DFT results

YNbN2 (R3m) by r2SCAN, Reuss's bound at 300 K -> BR (300 K, r2SCAN) 228.4 GPa
(10-10)-oriented hexagonal TiMoN₂ surface (P6₃/mmc, hexagonal) by r2SCAN -> γ_surf 1.3 J/m^2
cubic yttrium dodecaboride (YB₁₂) (Fm-3m, cubic) by r2SCAN -> D_calc 3.46 g cm⁻³, E_hull (compound itself excluded from the hull) -11 meV atom⁻¹, cohesive energy 6.30 eV atom⁻¹, N(EF) 0.07 per eV per atom; vs lab value: density = 3.444 g/cm³ (UB12 type)
(0 1 3)-oriented orthorhombic TaNiOs surface (Pnma, orthorhombic), spin-unpolarized by r2SCAN -> electron work function 4.9 eV
Mo2TcSi (P42/mmc) by r2SCAN -> magnetic moment 0.0 μB/atom
cubic Cs₂LiBiO₃ (P2₁3, cubic), temperature: 300 by r2SCAN -> r2SCAN BTE lattice thermal conductivity along c at 300 K 0.81 W m-1 K-1
Ni2GaO4 (Pmma) by r2SCAN (remark: the magnetic order is undecided) -> largest atomic magnetic moment 1.61 μ_B, magnetisation μ0M 0.06 T, min(E_non-FM) − EFM -7 meV per magnetic atom
As2O2S (P1) by HSE06 -> theoretical band-gap energy 3.5 eV